First-principles data

| Crystal | System | Theory | Remark | Result |
|---|---|---|---|---|
| a-SiO2 with 4.1 surface OH sites per nm² | band of the torsion of CH3 bonded to C (one mode per cell) at the reacting site after the step O-H* + SiMe3(NEt2) → O-SiMe2(NEt2)* + CH4, simulation cell of 1.5 nm² | r2SCAN+rVV10 | not checked against measurements; one small patch, and a learned potential made the glass; the product may have lower forms; less sure, as it couples to atoms that were held | infrared intensity (per cell, field normal to the surface) 0.0 km/mol |
| hydroxylated m-HfO2(-111) surface (OH coverage: 2.3 nm⁻² terminal, 2.3 nm⁻² bridging) | band of the Hf-O stretch of O bonded to two Hf and Ru (the lower in wavenumber of 2 such; one mode per cell) at the reacting site after the step O-H* + RuCp2 → O-Ru(C5H5)* + CpH, simulation cell of 1.3 nm² | PBEsol | not checked against measurements; the product may have lower forms; less sure, as it couples to atoms that were held | infrared intensity (per cell, field normal to the surface) 0.7 km/mol |
| hydroxylated hexagonal La2O3(0001), with 10.0 OH per nm² | band of the bend of OH bonded to three La (the highest in wavenumber of 3 such; one mode per cell) at the reacting site before the step O-HfCl3* + H2O → O-HfCl2(OH)* + HCl (earlier: HfCl4 binds at O-H and loses Cl as HCl), 1.2 nm² cell | r2SCAN+rVV10 | not checked against measurements; one of several forms of this termination | infrared intensity (per cell, field normal to the surface) 1.6 km/mol |
| Si(001)-2×1 with adsorbed H on all spectator sites | band of the wag of GeH2 bonded to two Ge (mixed with the bend of SiH bonded to Ge and two Si; one mode per cell) at the reacting site after the step Ge2H6(g) → Ge2H5* + H* (at the two atoms of one dimer (bare Si and bare Ge)), simulation cell of 2.4 nm² | PBEsol | not checked against measurements; the product may have lower forms | infrared intensity (per cell, field normal to the surface) 7.9 km/mol |
| β-Si3N4(0001) with NH2 and NH coverages of 6.0 and 6.0 nm⁻² | band of the Si-N stretch of NH2 bonded to Hf and Si (the lower in wavenumber of 2 such; one mode per cell) at the reacting site after the step N-H* + N-Hf(NH2)3* → (N)2Hf(NH2)2* + NH3 (earlier: HfCl4 binds at N-H and loses Cl as HCl, then NH3 replaces the grafted group's Cl with NH2, releasing HCl (three times)), simulation cell of 1.5 nm² | r2SCAN+rVV10 | not checked against measurements; the product may have lower forms | infrared intensity (per cell, field normal to the surface) 19 km/mol |
| hydroxylated α-Al2O3(0001), with 15.3 bridging OH per nm² | band of the umbrella of CH3 bonded to Si (2 modes per cell) at the reacting site after the step O-H* + O-SiMe2(NMe2)* → (O)2SiMe2* + HNMe2 (earlier: SiMe2(NMe2)2 binds at O-H and loses NMe2 as HNMe2), 1.4 nm² cell | PBEsol | not checked against measurements; the product may have lower forms | infrared intensity (per cell, field normal to the surface) 39 km/mol |
| clean Ru(0001) | band of the torsion of CH3 bonded to three Ru (one mode per cell) at the reacting site after the step AlMe2(OiPr) → AlMe(OiPr)* + Me*, simulation cell of 1.0 nm² | r2SCAN+rVV10 | not checked against measurements; the product may have lower forms | infrared intensity (per cell, field normal to the surface) 0.0 km/mol |
| AlN(10-10) fully covered with Al–NH2 and N–H groups (one adsorbate per top-layer Al or N) | band of the antisymmetric Al-N stretch of NH bonded to three Al (one mode per cell) at the reacting site before the step N-H* + MoO2Cl2 → N-MoO2Cl* + HCl, simulation cell of 0.9 nm² | PBEsol | not checked against measurements; less sure, as it couples to atoms that were held; rough, from few k-points | infrared intensity (per cell, summed over both in-plane directions) 330 km/mol |
| clean Mo(110) | band of the symmetric C-H stretch of CH3 bonded to three Mo (one mode per cell) at the reacting site before the step Me* + H* → CH4 (earlier: CH4 dissociates at a bond to H), simulation cell of 1.1 nm² | PBEsol | not checked against measurements | infrared intensity (per cell, field normal to the surface) 0.2 km/mol |
| (SH + H)/Ge(100)-(2×1) with one pair on every dimer and all pairs oriented alike along the row | band of the S-H stretch of weakly hydrogen-bonded SH bonded to Ge (the lower in wavenumber of 2 such; one mode per cell) at the reacting site after the step S-H* + Hf(NMe2)4 → S-Hf(NMe2)3* + HNMe2, simulation cell of 1.3 nm² | PBEsol | not checked against measurements; the product may have lower forms | infrared intensity (per cell, field normal to the surface) 7.5 km/mol |
| TiN(100), clean surface | band of the rock of CH3 bonded to Si (the highest in wavenumber of 3 such; 3 modes per cell) at the reacting site after the step SiMe3Cl → SiMe3* + Cl*, simulation cell of 1.2 nm² | PBEsol | not checked against measurements; the product may have lower forms | infrared intensity (per cell, field normal to the surface) 72 km/mol |